{"formula": "Cd₂Cs₂KMg₂RbSb₄", "sg": "Fmm2", "xc": "GGA-PBEsol", "formation enthalpy [eV atom⁻¹]": -0.51}
{"formula": "Ba₂CaO₆Se", "sg": "Fm3̄m", "xc": "r²SCAN", "formation enthalpy [eV atom⁻¹]": -2.38}
{"formula": "In4Al2P3As3", "sg": "R3", "xc": "PET-OMAD-S (machine-learned potential)", "formation enthalpy [eV atom⁻¹]": -0.27}
{"formula": "Cl₆KRb₂Rh", "sg": "P3̄m1", "xc": "PET-OMat-S+D3(BJ) (machine-learned potential)", "formation enthalpy [eV atom⁻¹]": -1.71}
{"formula": "Cu₄In₅Sn₃", "sg": "I4̄2m", "xc": "BEEF-vdW", "remark": "doubtful: it includes the strain energy of another functional's geometry", "formation enthalpy [eV atom⁻¹]": 0.04}
{"formula": "FeLiPtTi", "sg": "F4̄3m", "xc": "GGA-PBEsol", "formation enthalpy [eV atom⁻¹]": -0.33}
{"formula": "In₂Sb₂Se₃Te₃", "sg": "P1", "case": "freestanding sheet, 1 layer", "xc": "PBEsol+D3(BJ)", "remark": "doubtful: it includes the strain energy of another functional's geometry", "formation enthalpy [eV atom⁻¹]": -0.09}
{"formula": "Sr2Ag2ZrSe4S", "sg": "Cm", "xc": "GGA-PBEsol", "formation enthalpy [eV atom⁻¹]": -1.25}
{"formula": "AlNbTiW", "sg": "F4̄3m", "xc": "vdW-DF3-opt2", "remark": "doubtful: it includes the strain energy of another functional's geometry", "formation enthalpy [eV atom⁻¹]": -0.18}
{"formula": "RuV₈", "sg": "I4/mmm", "xc": "r²SCAN", "formation enthalpy [eV atom⁻¹]": -0.18}
{"formula": "Ba₄CaO₆Sr", "sg": "C2/m", "xc": "r²SCAN", "formation enthalpy [eV atom⁻¹]": -2.86}
{"formula": "InSe₃Y₄", "sg": "I4/mmm", "xc": "r²SCAN+D3(BJ)", "formation enthalpy [eV atom⁻¹]": -1.73}
{"formula": "AlAu₂Pd₃", "sg": "Cmmm", "xc": "LDA", "remark": "doubtful: it includes the strain energy of another functional's geometry", "formation enthalpy [eV atom⁻¹]": -0.44}
{"formula": "GaScY", "sg": "Pnma", "xc": "LDA", "remark": "doubtful: it includes the strain energy of another functional's geometry", "formation enthalpy [eV atom⁻¹]": -0.49}
{"formula": "Ag₂PdY₃", "sg": "P3̄m1", "xc": "rMS-RPBEl", "remark": "doubtful: it includes the strain energy of another functional's geometry", "formation enthalpy [eV atom⁻¹]": -0.55}
{"formula": "AgCo₆Ir₄Rh", "sg": "Fmm2", "xc": "r²SCAN", "remark": "doubtful: it includes the strain energy of another functional's geometry", "formation enthalpy [eV atom⁻¹]": 0.16}